Calculated properties

Calculations on interstitial Cl in amorphous In-Zn-O with an In/Zn atomic ratio of 5/1 (at a site where it rests at charge -1 as a chloride ion, with Cl bonded to In at 2.55 Å, In at 2.89 Å, Fermi level at the conduction band minimum, against ½Cl2) with DD-PBE0 (remark: a learned potential made the glass; not checked against measurements; one site in one model) yield a formation energy of the defect in the -1 charge state of -0.86 eV.

Calculations on an O atom (bonded to 1 In and 3 Zn; 2.64 Å from the defect) at interstitial H (charge -1; as H on metal; nearest metals Ga at 1.6 Å, In at 2.2 Å, Zn at 3.2 Å, Zn at 3.3 Å and Zn at 3.3 Å) in amorphous In-Ga-Zn oxide (In:Ga:Zn = 3:1:2) with HSE06 on r²SCAN geometries (remark: such values missed their lab check; a learned potential made the glass; usually not the lowest form at this charge) yield a ¹⁷O C_Q of 2.49 MHz.

Calculations on aluminum substituted for nickel at the coincidence-site-lattice (CSL) interface of NiAl(110) and Ru(0001) (one antisite atom per 0.93 nm², matched at 8:15 surface cells, rotated by 30°, Ru strained by -0.2% and -2.2%) with PBEsol (remark: the same calculation in r2SCAN missed its lab check; an idealized interface, with no sites tried inside the Ru; the conductor would break within itself first) yield a Rice–Wang change in the work of separation per antisite atom on the NiAl fracture surface (negative if embrittling) of 0.21 eV.

Calculations on Co on C's site in MoC (P-6m2) (rich limits set by the pure elements or spontaneous vacancies, ignoring other compounds) with PBEsol on r²SCAN geometries (remark: not checked against measurements) yield a Co impurity formation energy in the Mo-rich limit, referenced to bulk Co of 4.47 eV and a Co impurity formation energy in the C-rich limit, referenced to bulk Co of 4.92 eV.

Calculations on the reaction CHO2* + H2O → HCOOH + OH* at a full inhibitor layer of HCOOH (bound by HCOOH + NH2* → CHO2* + NH3; 4.3 per nm²) on amorphous Si3N4 with 4.3 NH2 and 4.3 NH per nm² (1.16 nm² cell, gas at 10 Pa) with transition-state theory on ωB97M-V//r²SCAN+rVV10 (remark: r2SCAN+rVV10 missed its lab check on layers' densities and losses; its edge-sharing tetrahedra may be unusually reactive; one patch of a glass that a learned potential made; the slab has a lower form) yield a kB T² d ln k/dT for the reaction from the adsorbed state at 250 °C of 0.81 eV, a log10 of the rate constant from the adsorbed state in s⁻¹ at 250 °C of 3.1, a log10(k_rev/s⁻¹) at 250 °C of 7.3 and a base-10 logarithm of the reactive sticking coefficient, 250 °C of -8.4.

Calculations on the aqueous cleavage of the Si-N bond of Si(NH2)F2-NH2 (a cluster model of silicon nitride) by water (3 further explicit waters, in pure water, associative path) with ωB97M-V/SMD//B3LYP-D4 (remark: this method missed its lab check) yield a free energy of the pre-reaction complex with respect to the isolated reactants at 25 °C of 21.5 kJ/mol, a Gibbs free energy of the first intermediate (adduct) relative to the separated reactants at 25 °C of 33.2 kJ/mol, a Gibbs free energy change from the separated reactants to the second intermediate, an adduct, at 25 °C of 41.2 kJ/mol, a Gibbs energy ΔG at 25 °C of the third intermediate (an adduct) referenced to infinitely separated reactants of -31.1 kJ/mol, a Gibbs free energy of the fourth transition state (Si-N bond cleavage) relative to the separated reactants at 25 °C of -9.0 kJ/mol and a G_rel of the product complex (25 °C, reference: infinitely separated reactants) of -73.9 kJ/mol.

With r²SCAN, we obtain for Ta solute at the Σ5(210)[001] STGB in fcc Cu (substituting for Cu 1.1 Å from the boundary plane, one solute atom per 0.86 nm²) (remark: this method missed its lab check) a solute segregation energy, referenced to a substitutional site in bulk Cu (negative values favour segregation) of 0.07 eV.

Calculations on the gas-phase dissociative electron attachment e⁻ + SnH2(NHMe2) → SnH(NHMe2) + H⁻ with ωB97M-V//ωB97X-D3(BJ) (remark: not checked against measurements) yield a thermochemical reaction threshold ΔE(0 K) of 2.03 eV.

With r²SCAN, we obtain for GaAs:Cd (F-43m, [Cd] = 1.4×10²¹ cm⁻³, 6.25% of the Ga sublattice) (periodic array of neutral dopants, at the undoped r2SCAN lattice) a ⟨Δa/a⟩ expected on full cell relaxation of 0.414 % and a linear lattice strain per unit dopant concentration of 3.02 Å³.

With optB88-vdW//rev-vdW-DF2, we obtain for the reaction AlClI* → AlCl* + I* on Al/Sc-terminated Al3Sc(111) (remark: this method puts whole depositions too far uphill) a reaction energy at infinite separation of the adsorbed species of -0.20 eV.

With r²SCAN+rVV10, we obtain for GaN (wurtzite), Sr content 8.33% and Zr content 8.33% of cation sites (stress-free, one quasi-random Ga40Sr4Zr4N48 cell) (remark: not checked against measurements) an a of 3.281 angstrom and a c lattice parameter of 5.259 angstrom.

With PBEsol, we obtain for Ta (Im-3m) (in compression along [100], other stresses relaxed) a compressive load per unit instantaneous area at 18.5% axial shortening of 29.8 GPa, a compressive load per unit instantaneous area at 19% axial shortening of 27.8 GPa and a compressive load per unit instantaneous area at 20% axial shortening of 24.6 GPa.

Calculations on the point defect Ta_{Zr} in ferroelectric orthorhombic ZrO2 with HSE06 (remark: spin-orbit coupling matters here, and is left out; less sure for a partly filled d or f shell; the host's gap may be too narrow; this method missed its lab check) yield a (+/0) level relative to the valence band maximum of 4.70 eV, a (+/0) level's depth below the conduction band minimum of 0.83 eV, a (0/-) level relative to the valence band maximum of 5.01 eV and a (0/-) level's depth below the conduction band minimum of 0.52 eV.

With r²SCAN, we obtain for the point defect Co_{Ga} in monoclinic Ga2O3 (in its lowest form at each charge) (remark: the spin is unsure; not checked against measurements) a P_min (q = 0), lowest principal value of the elastic dipole tensor Pij (P > 0 for expansion) of -4.1 eV, a middle principal value of the elastic dipole tensor Pij at q = 0 (positive = expands the crystal) of -3.6 eV and a P1 in the 0 charge state (elastic dipole principal values ordered P1 ≥ P2 ≥ P3, positive for dilatation of the crystal) of -3.5 eV.

With ωB97M-V//PBE0-D3(BJ), we obtain for the gas-phase reaction BEt → B + Et (remark: not checked against measurements) a BDE_298 of 376.2 kJ/mol, a reaction Gibbs energy, ΔrG, at T = 298 K and p = 1 bar of 335 kJ/mol, a reaction Gibbs energy, ΔrG, at T = 500 K and p = 1 bar of 307 kJ/mol and a reaction Gibbs energy, ΔrG, at T = 700 K and p = 1 bar of 279 kJ/mol.

Calculations on an O atom (of a hydroxyl; neighbours Zn at 1.96 Å (which has 5 O), Zn at 2.10 Å (4 O), In at 2.25 Å (5 O); H at 0.978 Å; 0.98 Å from the defect) at interstitial H (charge -1; as a hydroxyl; nearest metals Zn at 2.4 Å, In at 2.6 Å, In at 2.6 Å, Zn at 2.8 Å and In at 3.2 Å) in amorphous InGaZnO4 (a-InGaZnO4) with r²SCAN (remark: not checked against measurements; a learned potential made the glass; it may ionize in a larger cell; metals trap two of the electrons, and in HSE06 such forms are almost never as stable as charge +1; includes a lasting rearrangement of the glass; without the cell's charged background, about 0.2 eV higher per unit of positive charge; with the core hole its sign may differ) yield an initial-state O 1s binding energy relative to the average for oxygen in the defect-free film of 0.99 eV and an initial-state ΔBE(O 1s) vs. the same atom without the defect of 0.91 eV.

Calculations on the point defect Cu_{Mo} in 2H-MoS2 with HSE06 (remark: this charge state isn't settled) yield a nearest-neighbor Cu-S distance (charge state -5) of 2.27 angstrom and a copper displacement from the lattice site in the -5 charge state of 0.49 angstrom.

Calculations on a C atom (in a molecule with no bond to the surface; bonded to 3 F and C; one of 2 alike) of intact adsorbed hexafluoroacetylacetone (enol) on hydroxylated (0001) surface of α-Al2O3 with a bridging OH density of 15.3 nm⁻² (coverage 0.73 per nm²) with r²SCAN ΔSCF on r²SCAN+rVV10 geometries (remark: not checked against measurements; at best metastable, as a reacted form is lower; less sure, as electrons probably drifted into a level that the hole pulls down) yield a C 1s core-level shift (CLS) referenced to C in gas-phase hfacH bound to 3 F and C with bond lengths to heavy atoms of 1.32, 1.34, 1.35 and 1.54 Å of -1.03 eV and a final-state (screening) part of the C 1s shift (relative to C bonded to 3 F and C in gaseous Hhfac, 1.32, 1.34, 1.35 and 1.54 Å from its heavy neighbours) of -0.90 eV.

Calculations on Sn on La's site next to a vacancy of La in hexagonal La2O3 (P-3m1) (in the lowest form on its migration path) with PBEsol (remark: a rival form or path lies close; depends on the cell's size; not checked against measurements) yield a lowest eigenvalue of the elastic dipole tensor in charge state -2, with the Fermi level at the VBM (positive for lattice expansion) of -6.3 eV, a middle eigenvalue of the elastic dipole tensor, charge state -2, EF at the valence band maximum (positive for lattice expansion) of 1.8 eV and a largest elastic dipole eigenvalue at charge -2, Fermi energy at the valence-band maximum (positive if the lattice expands) of 3.2 eV.

With HSE06 (partly with r²SCAN force constants) + T-matrix and Boltzmann transport, we obtain for the point defect H_{P} in B3 AlP (neutral, H relaxed off the site, like an interstitial beside a vacancy, 1e20 defects/cm³) (remark: the same calculation in r2SCAN missed its lab check) a lattice thermal conductivity (LTC) at T = 200 K of 55.1 W m⁻¹ K⁻¹, a lattice thermal conductivity (LTC) at T = 400 K of 32.9 W m⁻¹ K⁻¹ and a lattice thermal conductivity (LTC) at T = 600 K of 24.4 W m⁻¹ K⁻¹.

With r²SCAN on r²SCAN+rVV10 geometries, we obtain for a surface Ti atom (bonded to 5 N, and to N of the adsorbate; level with the adsorbate-free surface's top heavy atom; one of 3 alike) beside intact adsorbed Ta(NMe2)5 on bare, unpassivated (100) TiN (coverage 0.86 per nm²) an atoms-in-molecules (AIM) charge on Ti in the ground state of 1.85 e, a Bader charge on core-ionised Ti, counting the hole's positive charge of 1.48 e and an initial-state ΔBE(Ti 2p3/2) range across like atoms (max − min) of 0.19 eV.

Calculations on the gas-phase reaction Ti(NHEt)(NMe2)3 → Ti(NMe2)3 + NHEt with CCSD(T)//PBE0-D3(BJ) (remark: not checked against measurements) yield a BDE_298 of 369.1 kJ/mol.

With G0W0@r²SCAN + r²SCAN+rVV10 relaxation energies, we obtain for the point defect Ru_{W} in 2H-WSe2 (remark: less sure for a partly filled d or f shell; not converged with the cell's size; not checked against measurements) a (+/0) level relative to the valence band maximum of 0.59 eV.

With scalar-relativistic r²SCAN, we obtain for the nickel–tellurium neutral-atom pair in isolation (lowest electronic state found, the interaction energy over the bare nuclei's repulsion) (remark: not checked against measurements) a screening function at r = 0.3 Å of 0.129, a screening function at r = 0.35 Å of 0.101, a screening function at r = 0.4 Å of 0.0807, a screening function at r = 0.45 Å of 0.0650, a screening function at r = 0.5 Å of 0.0514 and a screening function at r = 0.6 Å of 0.0330.